gaseous SiHEt, name: ethylhydridosilicon by binary-encounter-Bethe (BEB) theory on Hartree-Fock orbitals with an ωB97M-V threshold (remark: this method missed its lab check) -> peak total electron-impact ionization cross section 9.75 Å²